Ta (Im-3m), interstitial C, most stable site, C next to 6 Ta, C taken from CH4 with release of H2
functional: r2SCAN+rVV10 on rescaled r2SCAN geometries
remark: the same calculation in r2SCAN missed its lab check on heats of solution
energy of solution ΔE_sol (ZPE not included): -0.02 eV
solution energy with zero-point vibrational energy (ZPVE) evaluated at the r2SCAN level: -0.57 eV

HF adsorbed on bare Si(111), with adatoms and rest atoms (2×2), coverage 0.65 per nm², intact
functional: ωB97M-V//r2SCAN+rVV10
remark: the same calculation in r2SCAN+rVV10 missed its lab check; at best metastable, as a reacted form is lower in r2SCAN+rVV10
adsorption energy, negative when adsorption is favourable: -0.37 eV

glassy InGaZnO4, In atom (with a share of the trapped electrons; neighbours O at 2.06, 2.15 and 2.16 Å; nearest metal In at 2.87 Å; 3.64 Å from the defect) at an O vacancy holding one H (charge -1; as H on metal; the missing O was bonded to 2 In and 1 Zn; nearest metals In at 2.0 Å, In at 2.1 Å, Zn at 2.4 Å, Ga at 2.8 Å and Ga at 2.9 Å)
functional: r2SCAN
remark: not checked against measurements; a learned potential made the glass; metals trap two of the electrons, and in HSE06 such forms are almost never as stable as charge +1; without the cell's charged background, about 0.2 eV higher per unit of positive charge; with the core hole its sign may differ
initial-state indium 1s core-electron binding energy minus its mean value in the film without defects: -0.02 eV
initial-state contribution to the In 1s binding energy shift, referenced to the same atom with no defect present: 0.20 eV

bare monoclinic WO3(001), ordered monolayer of the alcohol C12H26O (R-OH → RO* + H*, R = dodecyl, H* on a surface anion), 3.69 molecules per nm², 2 per cell
functional: rev-vdW-DF2
remark: not checked against measurements; protons moved, so the layer isn't quite the equation's product
ΔE_rxn per molecule (vs uncoated surface + gas, negative if favourable): -2.17 eV
reaction energy per unit area relative to the uncoated surface and gas-phase molecules (negative = favorable): -8.0 eV/nm²